Calculated properties

When Y$_{3}$ScIn$_{4}$Al$_{4}$N$_{12}$ (P3m1, #156) is calculated with PBE0+D3(BJ) (remark: doubtful: it includes the strain energy of another functional's geometry), the ΔE$_{mix}$ vs. P3m1 ScInAlN$_{3}$ and P3m1 YInAlN$_{3}$ is 7.998 meV atom⁻¹.